| Formula | System | Method | Remark | Mean ICOHP per I-Al bond, added I with 2 Al neighbors [eV] | Mean I-Al bond order (ICOBI) for added I bonded to 2 Al |
|---|---|---|---|---|---|
| initially clean Al(110) after adsorption of 13.3 I atoms per nm² | 0.90 nm² cell | r2SCAN+rVV10 | a rebuilt layer, which a real surface needn't reach; from a provisional projection | -3.56 | 0.61 |